DFT results

[r²SCAN+rVV10] alpha-Y2Si2O7 (P-1): theoretical density = 4.30 g/cm3, E_hull (compound itself excluded from the hull) = 51 meV atom⁻¹, cohesive energy = 6.98 eV/atom [measured: density 4.18 g/cm³ (α, theoretical (X-ray) density)]
[DFT-r2SCAN] Sc2SbS (Pnma), (013) surface: surface energy = 0.94 J m⁻²
[DFT-r2SCAN] monoclinic V3Te4 (#12), (101) surface plane, slab: large: adsorption energy E_ads of H at the r2SCAN level = 0.63 eV
[DFT-r2SCAN] tetragonal Hf4MoC5 (#87): shear elastic modulus = 198 GPa, Young's modulus = 475 GPa
[DFT-r2SCAN] rhombohedral MnRh2GaAl3 (#160), (01-15) surface plane (remark: on the second side of (01−15), next to Mn and Rh): r²SCAN co-adsorption energy of adjacent H2 fragments = -0.82 eV
[DFT-r2SCAN] tetragonal Ti2CuO (#129): calculated VBM–CBM gap = 0.00 eV
[DFT-r2SCAN] orthorhombic Sc3O4F (#36): net magnetic moment μ = 0.00 Bohr magnetons per atom
[r²SCAN+rVV10] monoclinic Li4CdZnIn4Se4S6 (#11): shear elastic modulus = 16 GPa, Young's modulus = 42 GPa
[DFT-r2SCAN] orthorhombic Ti2CuZnGe2 (#31): compression modulus = 135 GPa
[r²SCAN+rVV10] rhombohedral Li2VF6 (#148): mean atomic volume = 10.2 Å³ per atom
[r²SCAN+rVV10, without spin-orbit coupling, over all directions] trigonal Dy3CdO2(BH4)2Br3F2 (#143): average electron effective mass = 0.65 m_0
[DFT-r2SCAN] orthorhombic TbIr2P (#62), (211) surface plane: surface energy = 1.35 J m⁻²